Computed values

Task: estimate the r²SCAN+rVV10 result for layered hexagonal GaN alloyed with Er (4.17% of the cation sublattice), flat layers imposed (cell and ions relaxed to zero stress, single Ga46Er2N48 SQS cell).
Answer: volume per cation site 22.59 Å³ and c/a ratio 1.411